Calculated properties

MnBiSe2Br (Pnma), (001)-oriented surface, 12.7 Å thick layer
functional: DFT (PBEsol)
remark: not the ground state
WF: 3.96 eV

RhCoPt2 (R-3m), (11-20) surface, 6.7 Å film
functional: HSEsol
remark: doubtful
WF: 4.84 eV

ThPtAl (P-62m), (10-10)-oriented surface, 12.5 Å thick layer
functional: DFT (PBEsol)
WF: 3.09 eV

TiMoCu (P4/nmm), (100)-oriented surface, 7.8 Å thick layer
functional: OFR2
WF: 3.64 eV

HfZr2MoC4 (C2/m), (010)-oriented surface, 4.8 Å thick layer
functional: DFT (PBEsol)
WF: 3.66 eV

Hf6CN2 (P-31m), (11-20)-oriented surface, 11.1 Å thick layer
functional: HSE06 hybrid DFT
WF: 3.22 eV

ordered NbW0.8Mo0.2 (P4/mmm), (110)-oriented surface, 4.5 Å thick layer
functional: DFT (PBEsol)
WF: 4.54 eV

ordered Ti2Ge0.5Si0.5 (P4/mcc), (101)-oriented surface, 9.6 Å thick layer
functional: r2SCAN+SOC
WF: 3.63 eV

HfCoSi (I4/mmm), (100)-oriented surface, 5.5 Å thick layer
functional: DFT (PBEsol)
WF: 4.24 eV

ordered TiW0.5Mo0.5C2 (R3m), (11-20)-oriented surface, 6.1 Å thick layer
functional: HSE06 hybrid DFT
WF: 4.12 eV

PbTe2 (Pa-3), (001) surface, 3.8 Å film
functional: r2SCAN meta-GGA
remark: doubtful
WF: 4.08 eV

Y5Ir4Ni (P4/mmm), (110)-oriented surface, 7.1 Å thick layer
functional: HSE06 hybrid DFT
WF: 3.70 eV

Ta10Ge7 (P-31m), (10-11)-oriented surface, 8.4 Å thick layer
functional: r2SCAN+rVV10+SOC
WF: 4.08 eV

Pd2Ni2Zn3 (R-3m), (110)-oriented surface, 10.5 Å thick layer
functional: HSE06 hybrid DFT
WF: 4.01 eV

ordered Sn0.5Ge3.5C (I-4m2), (100)-oriented surface, 5.6 Å thick layer
functional: DFT-LDA
remark: doubtful: the cells may differ in a second way, such as a distortion that only some of them made, so their differences needn't come from the stated change
WF: 4.73 eV

MgHfIr2 (Fm-3m), (110)-oriented surface, 6.7 Å thick layer
functional: r2SCAN meta-GGA
WF: 4.47 eV